Calculated properties

| formula | symmetry | system | theory | remark | residual resistivity ρ0 [micro-ohm cm] | specific residual resistivity of the defects ρ0/c [μΩ cm per % of sites] |
|---|---|---|---|---|---|---|
| CoAl | Pm-3m | randomly distributed C interstitials, 11.8 per 100 lattice sites, begun with parallel moments, atoms at rest, averaged over directions, two spin channels in parallel | r2SCAN + Kubo-Greenwood on PBEsol geometries | not checked against measurements; spin mixing could raise it; a cell changed shape, which a film might not allow; not fully relaxed; this functional tends to overestimate metals' moments | 169 | 14 |